DFT results

DFT (r2SCAN) predicts that TaIrSi (space group P21/m) has a L* of 78, a redness (a*) of -1, a CIELAB b* of 2 and a C*ab of 2.
hybrid DFT (HSE06) predicts that trigonal BaCaVF6 (barium calcium vanadium fluoride) (space group P-31c) has a calculated direct band gap of 3.26 eV.
DFT (r2SCAN) gives Sm4Fe3B6 (space group C2/m) an average QTAIM charge of Sm of 1.17 e, an average QTAIM charge of Fe of -0.38 e and an average QTAIM charge of B of -0.59 e.
r2SCAN+rVV10 predicts that orthorhombic CsCuNpSe3 (cesium copper neptunium selenide) (space group Cmcm) has a dNN(Cu–Se) of 2.42 angstrom, a dNN(Np–Se) of 2.81 angstrom and a dNN(Cs–Se) of 3.58 angstrom.
DFT (r2SCAN) predicts that orthorhombic Ho2Rh3Ge5 (holmium rhodium germanide) (space group Ibam) has an average interband contribution to Im(ε) in the 800–2500 nm range of 29.
DFT (r2SCAN) predicts that orthorhombic Ag2GeO4 (space group Fddd) has a 4d orbital population per Ag atom (occupied states) of 9.4, a barycentre of the filled part of the Ag 4d band referenced to the valence band edge Ev of -3.15 eV, a 4s orbital population per Ge atom (occupied states) of 0.5, a barycentre of the filled part of the Ge 4s band referenced to the valence band edge Ev of -7.72 eV, a 4p orbital population per Ge atom (occupied states) of 1.0 and a barycentre of the filled part of the Ge 4p band referenced to the valence band edge Ev of -4.74 eV.
DFT (r2SCAN) gives Ce2UTaN6 (space group P21/c) a density of states at the Fermi level of 0.52 per eV per atom.
r2SCAN+U predicts that triclinic SrCaFe(PO4)2 (space group P-1) has an E_form of -2.9 eV per atom.
DFT (r2SCAN) gives C15 ThOs2 a shear modulus G of 28.8 GPa, a Young modulus of 82.9 GPa, a transverse contraction ratio of 0.44, a ρ_calc of 17.9 g/cm³, a bulk modulus (K) of 224 GPa and a universal anisotropy index (5G_V/GR + KV/KR − 6) of 0.00.
DFT (r2SCAN) gives Mn5Co24 (space group I-43m) an average QTAIM charge of Mn of 0.62 e and an average QTAIM charge of Co of -0.13 e.
DFT (r2SCAN) gives monoclinic ordered ZnSnAs0.5P1.5 (space group C2) an electron DOS mass mde of 0.083 m_0, a conduction band effective density of states Nc at 300 K of 6e+17 per cm³, a gap to the next-higher conduction band of 0.49 eV, an effective mass (holes) of 0.41 m_0, a valence-band density-of-states effective mass of 0.79 m_0 and an effective density of states in the valence band at 300 K of 1.8e+19 per cm³.
r2SCAN+U predicts that monoclinic Li4FeIrO6 (lithium iron iridium oxide) (space group C2) has a maximum sphere-projected spin moment of 3.93 μ_B.
DFT (r2SCAN) predicts that tetragonal ScZrAs2 (scandium zirconium arsenide) (space group I41/amd) has an ε1 at 633 nm of 6.9 and an optical dielectric constant (imaginary part, 633 nm) of 9.0.
r2SCAN+rVV10 shifted to the HSE06 gap predicts that HfTe5 (space group Cm) has a calculated absorption onset relative to the band gap of 0.36 eV, a direct absorption edge (α = 10 μm⁻¹) of 1.08 eV, an absorption coefficient at 589 nm from direct transitions of 65 per μm and a limiting efficiency of a 0.5-micrometre-thick solar cell based on the direct absorption spectrum of 13.0 %.
hybrid DFT (HSE06) gives orthorhombic YSc2IO8 (space group Cmmm) a calculated band gap of 3.3 eV.
r2SCAN+rVV10 predicts that triclinic C14H8N6S2 (space group P-1) has an average QTAIM charge of C of 0.32 e, an average QTAIM charge of H of 0.07 e, an average QTAIM charge of N of -1.32 e and an average QTAIM charge of S of 1.43 e.
DFT (r2SCAN) gives tetragonal intermetallic BaAu2Sn4 (space group P42/mnm) an imaginary dielectric function ε2 (interband only) at 3 eV of 13 and an imaginary dielectric function ε2 (interband only) at 5 eV of 4.8.
r2SCAN+U gives trigonal Ba3UZr2O9 (barium uranium zirconium oxide) (space group P-3m1) an electron DOS mass mde of 0.90 m_0, a conduction band effective density of states Nc at 300 K of 2.1e+19 per cm³, a splitting between the lowest CB and the next like-spin CB of 0.00 eV, an energy separation to the opposite-spin conduction band minimum of 0.11 eV, an effective mass (holes) of 4.5 m_0 and a valence-band density-of-states effective mass of 3.1 m_0.
DFT (r2SCAN) predicts that Nb2V3Ni (space group R-3m) has an average interband contribution to Im(ε) in the 800–2500 nm range of 51.
DFT (r2SCAN) predicts that orthorhombic SrBi3CuS6 (strontium bismuth copper sulfide) (space group Pmc21) has a mean atomic volume of 24 Å3/atom.
DFT (r2SCAN) gives tetragonal Mg2Ir5SiB2 (space group P4/mbm) a 450 nm reflectance of 46 %, a 550 nm reflectance of 44 %, a 633 nm reflectance of 42 % and a 650 nm reflectance of 41 %.
r2SCAN + SOC gives cubic RbAsCl6 (space group F-43m) a spin-orbit splitting energy Δ0 of the valence band of 0.070 eV, a spin splitting of the valence band of 0.00 meV and a conduction-band spin splitting of 0.00 meV.
r2SCAN+rVV10 gives monoclinic Rb3Ba2US6 (rubidium barium uranium sulfide) (space group C2/m) a magnitude of the U spin magnetic moment with spin-orbit coupling of 1.10 μ_B and a total ms (with SOC) of 0.93 μB per formula unit.
DFT (r2SCAN) predicts that cubic MgPdCuSi (magnesium palladium copper silicide) (space group F-43m) has an ε1 at 633 nm of 7.7 and an optical dielectric constant (imaginary part, 633 nm) of 7.3.